RuCl4* dissociation to RuCl3* + Cl* on C2H5/Ru(0001) with 4.9 C2H5 species/nm², simulation cell of 1.02 nm² in the surface plane by r²SCAN+rVV10//rev-vdW-DF2 (remark: the same calculation in rev-vdW-DF2 missed its lab check on clean surfaces' barriers; the layer has a lower arrangement that the search missed; the barrier may be too high, as the path starts above the reactants' lowest state; the layer rearranges into a higher form than its reference, and a lower one may exist; the search may have missed a lower arrangement of the layer; any barrier to entering the layer is left out; may be bound too weakly, as this method favours another spin) → Ea,app (from the gas-phase reactant) -3.67 eV
reaction O2* → 2 O* on Ir(111) precovered with 1.9 hfac per nm², 1.61 nm² cell, hfac: hexafluoroacetylacetonate by rev-vdW-DF2 (remark: this method missed its lab check on clean surfaces' barriers; any barrier to entering the layer is left out) → Ea,app (from the gas-phase reactant) -1.34 eV
surface step SiH3CH3* → CH3* + SiH3* on Si-terminated tetragonal WSi2(112) with a preadsorbed Br coverage of 6.4 nm⁻², simulation cell of 1.24 nm² in the surface plane by optB88-vdW//rev-vdW-DF2 (remark: the same calculation in rev-vdW-DF2 missed its lab check on clean surfaces' barriers; the layer has a lower arrangement that the search missed; the surface itself rearranges; the layer rearranges into a higher form than its reference, and a lower one may exist; only an estimate, as no saddle converged) → Ea,app (from the gas-phase reactant) 1.97 eV, transition-state destabilization relative to the clean surface, both energies referenced to the gas (positive = less stable) 1.02 eV
dissociation of adsorbed SiH3N(CH3)2 into adsorbed N(CH3)2 and SiH3 on the Si-terminated Mo3Si(110) surface precovered with 8.9 silicon atoms per nm², simulation cell of 1.35 nm² in the surface plane by RPBE//rev-vdW-DF2 → Ea,app (from the gas-phase reactant) 0.36 eV
reaction SiH3N(CH3)2* → SiH2N(CH3)2* + H* on Si-terminated PtSi(011) (axes b < a < c) precovered with 3.8 PF3 per nm², simulation cell of 1.58 nm² in the surface plane by rev-vdW-DF2 (remark: this method missed its lab check on clean surfaces' barriers; counts from the reactant's rearranged layer; any barrier to entering the layer is left out) → Ea,app (from the gas-phase reactant) -0.54 eV
the reaction Ni(iPr-amd)2* → Ni(CH3CH(CH3)NC(CH2)NCH(CH3)CH3)(iPr-amd)* + H* on Ni/Si-terminated NiSi(111) precovered with 3.9 CH3 per nm², 1.54 nm² cell, iPr-amd: N,N'-diisopropylacetamidinate by optB88-vdW//rev-vdW-DF2 (remark: the same calculation in rev-vdW-DF2 missed its lab check on clean surfaces' barriers; the surface itself rearranges; the layer rearranges into a higher form than its reference, and a lower one may exist) → Ea,app (from the gas-phase reactant) 0.11 eV
Al(N(CH3)2)2(MeC(NMe)2)* dissociation to Al(N(CH3)2)(MeC(NMe)2)* + N(CH3)2* on Al/Ru-terminated RuAl(110), Me-amd: N,N'-dimethylacetamidinate by RPBE//rev-vdW-DF2 → Ea,app (from the gas-phase reactant) 0.62 eV
the reaction HCOOH* → CHOH* + O* on Mo(321) precovered with 3.6 N(CH3)2 per nm², 1.11 nm² cell by r²SCAN+rVV10//rev-vdW-DF2 (remark: the same calculation in rev-vdW-DF2 missed its lab check on clean surfaces' barriers; any barrier to entering the layer is left out) → Ea,app (from the gas-phase reactant) -1.26 eV
H loss from adsorbed Co(CH2CHCH2)(CO)3 to give Co(CH2CHCH)(CO)3* and H* on the Co/Si termination of CoSi(100) after preadsorption of 2.6 N(CH3)2/nm², simulation cell of 1.56 nm² in the surface plane by optB88-vdW//rev-vdW-DF2 (remark: the same calculation in rev-vdW-DF2 missed its lab check on clean surfaces' barriers) → Ea,app (from the gas-phase reactant) -1.22 eV, transition-state destabilization relative to the clean surface, both energies referenced to the gas (positive = less stable) 0.18 eV
elementary step CH3CH(CH3)OH* → CH3CH(CH3)O* + H* on the Rh(111) surface precovered by 2.5 Me-amd nm⁻², 1.57 nm² cell, Me-amd: N,N'-dimethylacetamidinate by r²SCAN+rVV10//rev-vdW-DF2 (remark: the same calculation in rev-vdW-DF2 missed its lab check on clean surfaces' barriers; any barrier to entering the layer is left out; the slab's lower magnetic state isn't used) → Ea,app (from the gas-phase reactant) -0.32 eV
reaction Al(CH3)2Cl* → Al(CH3)2* + Cl* on Al-terminated γ-TiAl(110) precovered with 7.3 Br per nm², simulation cell of 1.37 nm² in the surface plane by r²SCAN+rVV10//rev-vdW-DF2 (remark: the same calculation in rev-vdW-DF2 missed its lab check on clean surfaces' barriers; the layer has a lower arrangement that the search missed; the surface itself rearranges; may include a further rebuilding of the surface; any barrier to entering the layer is left out; the slab's lower magnetic state isn't used) → Ea,app (from the gas-phase reactant) -0.68 eV
the reaction Sc(Me-amd)Cp2* → ScCp2* + Me-amd* on Al/Sc-terminated Al3Sc(111) precovered with 2.0 Me-amd per nm², 2.03 nm² cell, Me-amd: N,N'-dimethylacetamidinate by RPBE//rev-vdW-DF2 → Ea,app (from the gas-phase reactant) 4.72 eV